Within r2SCAN+U, LiFe2F6 (C2) is found to have a maximum local magnetic moment of 4.09 Bohr magnetons, a μ0M of 0.12 T and a min(E_non-FM) − EFM of -50.8 meV per magnetic atom. Within r2SCAN+U+rVV10, Br6 Ca1 Mn2 (Pnnm) is found to have a maximum local magnetic moment of 4.56 Bohr magnetons, a μ0M of 0.00 T and a min(E_non-FM) − EFM of -15 meV per magnetic atom. Within r2SCAN+U, F4 Fe1 Mn1 (C2/m) is found to have a maximum local magnetic moment of 4.23 Bohr magnetons, a μ0M of 0.78 T and a min(E_non-FM) − EFM of -14.4 meV per magnetic atom. H3 Mn1 Ni4 (Cm) was studied in r²SCAN, where its maximum local magnetic moment equals 3.39 Bohr magnetons, its μ0M equals 0.00 T, its magnitude of the spin polarisation of the Fermi-level density of states equals 0.0 % and its min(E_non-FM) − EFM equals -6 meV per magnetic atom. Cs1 Se3 U1 (Pm-3m) was studied in r2SCAN+rVV10, where its maximum local magnetic moment equals 1.34 Bohr magnetons and its μ0M equals 0.00 T. Mn3Al2O8 (P-1) was studied in r²SCAN, where its maximum local magnetic moment equals 3.16 Bohr magnetons, its μ0M equals 0.00 T and its min(E_non-FM) − EFM equals -22 meV per magnetic atom. Li8Ni19O27 (R3m) was studied in r2SCAN+U (remark: the magnetic order is undecided), where its maximum local magnetic moment equals 1.58 Bohr magnetons, its μ0M equals 0.74 T and its magnitude of the spin polarisation of the Fermi-level density of states equals 100 %. Within r²SCAN, Br4 Ca1 Eu4 F6 (P-3m1) (remark: the magnetic order is undecided) is found to have a maximum local magnetic moment of 6.74 Bohr magnetons, a μ0M of 0.93 T and a min(E_non-FM) − EFM of 0.0 meV per magnetic atom. Within r2SCAN+U+rVV10, Br2 Cl7 Fe2 Rb3 (Cm) is found to have a maximum local magnetic moment of 3.98 Bohr magnetons, a μ0M of 0.00 T and a min(E_non-FM) − EFM of -10 meV per magnetic atom. Li1 Mn1 P1 (Imma) was studied in r²SCAN, where its maximum local magnetic moment equals 3.87 Bohr magnetons, its μ0M equals 0.00 T and its min(E_non-FM) − EFM equals -452 meV per magnetic atom. Within r2SCAN+U, Bi1 Cr1 O6 Sr1 Tc1 (R3) is found to have a maximum local magnetic moment of 2.34 Bohr magnetons, a μ0M of 0.00 T and a min(E_non-FM) − EFM of -91 meV per magnetic atom. Within r2SCAN+U, Ba1 F4 Fe1 (I4/mcm) is found to have a maximum local magnetic moment of 3.44 Bohr magnetons, a μ0M of 0.46 T and a min(E_non-FM) − EFM of -0.2 meV per magnetic atom. As measured, Ba1 F4 Fe1 (Cmc21) has an ordered moment of 4.1 μB (for Fe, 4.2 K).